Computed values

magnesium metasilicate ilmenite, Cr_Si, on 1 of 8 sublattice sites by PBEsol+SOC (remark: doubtful: the run may have ended in a false, metastable or unconverged electronic or spin state) => largest orbital moment on one atom, in size 0.456 μB
YAlO3 (space group Pnma), Ta substituting for Y, 1 in 8 by LDA => net spin moment of the cell 2 μB, largest spin moment on one atom 1.326 μB
C3NH5Br (space group P-1) by LDA (remark: doubtful) => electron effective mass 2.42 m_e
InSb2O4Br (space group P4/mmm), I_Br, on 1 of 4 sublattice sites by LDA (remark: doubtful: it includes the strain energy of another functional's geometry) => substitution energy 0.62 eV
TaNb10 (space group C2/m) by r2SCAN => shortest distance between two atoms 2.841 Å
PtNi6 (space group R-3) by PBEsol => formation energy -0.03 eV/atom
IrNi3CuAl5 (space group P4mm) by LDA => computed band gap 0.00 eV
FeSi-type ruthenium monosilicide, Cr_Ru, on 1 of 16 sublattice sites by PBEsol+DMFT => largest lasting moment of a d shell in the paramagnet 2.033 μB, largest instantaneous moment of a d shell 2.636 μB
ordered In0.25Al0.75P0.25As0.75 (space group R3m), (11-20)-oriented surface, film thickness 10.1 Å by mTASK => electron affinity 3.75 eV
LaNi3Si2 (space group P63/mmc) by PBEsol => density of states within about 0.4 eV of the Fermi level 0.642 states/eV per atom
NbPdTe2 (space group P21/c) by rev-vdW-DF2 (remark: doubtful: it includes the strain energy of another functional's geometry) => formation energy -0.34 eV/atom
Cu4Si2Te3Se3 (space group P1) by HSE06 => energy of mixing from Cu2SiSe3 and Cu2SiTe3 in the Cc structure 16.65 meV/atom
Li2TeF6 (space group P-31m), (10-11)-oriented surface, film thickness 9.6 Å by PET-MAD-S 1.6 (machine-learned potential) => surface energy 0.30 J/m2
BaGeAs2O8 (space group C2/m), Ge_i^0, supercell size: 36 atoms, reference: pure elements by r2SCAN => formation energy 1.68 eV
YTaN2 (space group P63/mmc), La_Y, on 1 of 8 sublattice sites by SCAN+rVV10 (remark: doubtful: it includes the strain energy of another functional's geometry) => substitution energy 1.60 eV
CaBe2Ge2-type YIr2Si2, Ir_Y^0, supercell size: 30 atoms by r2SCAN => density of states within about 0.4 eV of the Fermi level 0.427 states/eV per atom
Ga3Se2S (space group P3m1), Te_Se (site 4 of 4), on 1 of 12 sublattice sites by HSE06+D3(BJ) (remark: doubtful: it includes the strain energy of another functional's geometry) => substitution energy 0.79 eV
Sr4TaNb3O14 (space group Amm2) by PBEsol => volume 13.9 Å³/atom
Cs3K3TeS2Se3 (space group R3) by r2SCAN => transverse speed of sound in a polycrystal 1.479 km/s, elastic Debye temperature 143.1 K
strontium stannate (SrSnO3) (space group R-3c) by HSE06 => computed widest gap near the Fermi level 3.515 eV, computed gap between filled and empty levels 3.515 eV [lab value: SrSnO3 (Pnma): band gap 4.0 eV (approximate value)]
Zr4BTe4 (space group C2/m), P_Te (4-fold site), on 1 of 12 sublattice sites by optPBE-vdW (remark: doubtful: it includes the strain energy of another functional's geometry) => substitution energy 0.49 eV
ordered AlTeCl0.5Br0.5 (space group Cm), V_Cl^0, supercell size: 36 atoms by rVV10 => net spin moment of the cell 1 μB, largest spin moment on one atom 0.314 μB
Pb2CdSnS4 (space group Pmm2) by HSE06 => computed widest gap near the Fermi level 0.206 eV, computed gap between filled and empty levels 0.206 eV
HfTaCN (space group P3m1), (11-20)-oriented surface, film thickness 9.3 Å by r2SCAN+D3(BJ) => surface energy 3.69 J/m2